Computed values

Compound & System & Theory & Remark & Result \\
\hline
gaseous CHF=CF⁺ & singlet, cation of: 1,2-difluorovinyl radical & ωB97M-V//ωB97X-D3(BJ) & a ground state's spin is unsure & triplet energy relative to the singlet (without ZPE) 0.33 eV \\
gaseous HfCpBr & name: bromo(cyclopentadienyl)hafnium & B2GP-PLYP-D3(BJ)//ωB97X-D3(BJ) & a ground state's spin is unsure & triplet energy relative to the singlet (without ZPE) 0.09 eV \\
gaseous MoCl4(NMe2)⁺ & singlet, cation of: tetrachloro(dimethylamido)molybdenum & ωB97M-V//ωB97X-D3(BJ) & - & triplet energy relative to the singlet (without ZPE) 0.24 eV \\
gaseous ZrCl2(OEt)⁻ & singlet, anion of: dichloro(ethoxo)zirconium & ωB97M-V//ωB97X-D3(BJ) & - & triplet energy relative to the singlet (without ZPE) 0.28 eV \\
gaseous Rh(hfac)(CO) & name: carbonyl(hexafluoroacetylacetonato)rhodium & r2SCAN-D4//ωB97X-D3(BJ) & - & triplet energy relative to the singlet (without ZPE) 0.38 eV \\
gaseous Ir(C4H6)⁻ & singlet, anion of: (butadiene)iridium & ωB97M-V//ωB97X-D3(BJ) & - & triplet energy relative to the singlet (without ZPE) 0.27 eV \\
gaseous Hf(MeCp)Me & name: methyl(methylcyclopentadienyl)hafnium & r2SCAN-D4//ωB97X-D3(BJ) & - & triplet energy relative to the singlet (without ZPE) -0.01 eV \\
gaseous Fe(CO)(NO)⁻ & singlet, anion of: carbonyl(nitrosyl)iron & PBE0-D3(BJ)//ωB97X-D3(BJ) & the triplet is spin-contaminated, so the true gap may differ much & triplet energy relative to the singlet (without ZPE) 0.35 eV \\
gaseous Ir(Me-amd)2⁺ & singlet, cation of: bis(N,N'-dimethylacetamidinato)iridium & PBE0-D3(BJ)//ωB97X-D3(BJ) & a ground state's spin is unsure & triplet energy relative to the singlet (without ZPE) 0.17 eV \\
gaseous Zr(NMe2)3⁻ & singlet, anion of: tris(dimethylamido)zirconium & PBE0-D3(BJ)//ωB97X-D3(BJ) & more diffuse functions might bind the anion more & triplet energy relative to the singlet (without ZPE) 0.37 eV \\
gaseous MoO2(OMe)⁻ & singlet, anion of: methoxodioxomolybdenum & PBE0-D3(BJ)//ωB97X-D3(BJ) & - & triplet energy relative to the singlet (without ZPE) 0.11 eV \\
gaseous Ta(NtBu)⁺ & singlet, cation of: (tert-butylimido)tantalum & PBE0-D3(BJ)//ωB97X-D3(BJ) & a ground state's spin is unsure & triplet energy relative to the singlet (without ZPE) -0.03 eV \\
gaseous IrCl4⁺ & singlet, cation of: iridium tetrachloride & PBE0-D3(BJ)//ωB97X-D3(BJ) & - & triplet energy relative to the singlet (without ZPE) 0.41 eV \\
gaseous NbO2⁻ & singlet, anion of: niobium dioxide & ωB97M-V//ωB97X-D3(BJ) & spin-contaminated & triplet energy relative to the singlet (without ZPE) 0.23 eV \\
gaseous PtS2 & name: platinum disulfide & B2GP-PLYP-D3(BJ)//ωB97X-D3(BJ) & - & triplet energy relative to the singlet (without ZPE) 0.54 eV \\
gaseous ZrOCl⁻ & singlet, anion of: chlorooxozirconium & r2SCAN-D4//ωB97X-D3(BJ) & - & triplet energy relative to the singlet (without ZPE) 0.11 eV \\
gaseous Ni(N2) & name: (dinitrogen)nickel & PBE0-D3(BJ)//ωB97X-D3(BJ) & - & triplet energy relative to the singlet (without ZPE) 0.26 eV \\
gaseous LaBr2⁻ & singlet, anion of: lanthanum dibromide & PBE0-D3(BJ)//ωB97X-D3(BJ) & - & triplet energy relative to the singlet (without ZPE) 0.03 eV \\
gaseous TaCl3(OtBu)⁻ & singlet, anion of: (tert-butoxo)trichlorotantalum & PBE0-D3(BJ)//ωB97X-D3(BJ) & - & triplet energy relative to the singlet (without ZPE) 0.09 eV \\
gaseous Nb(OH)4⁻ & singlet, anion of: tetrahydroxoniobium & ωB97M-V//ωB97X-D3(BJ) & - & triplet energy relative to the singlet (without ZPE) 0.29 eV \\
gaseous RuOBr⁺ & singlet, cation of: bromooxoruthenium & B2GP-PLYP-D3(BJ)//ωB97X-D3(BJ) & a ground state's spin is unsure & triplet energy relative to the singlet (without ZPE) 1.28 eV; electronic spin-state splitting (quintet minus singlet) 0.68 eV \\
gaseous WO2H⁻ & singlet, anion of: hydridodioxotungsten & PBE0-D3(BJ)//ωB97X-D3(BJ) & a ground state's spin is unsure & triplet energy relative to the singlet (without ZPE) -0.04 eV \\
gaseous TiF3⁻ & singlet, anion of: titanium trifluoride & ωB97M-V//ωB97X-D3(BJ) & - & triplet energy relative to the singlet (without ZPE) 0.16 eV \\
gaseous Sc(SH) & name: (sulfanyl)scandium & B2GP-PLYP-D3(BJ)//ωB97X-D3(BJ) & a ground state's spin is unsure & triplet energy relative to the singlet (without ZPE) 0.08 eV \\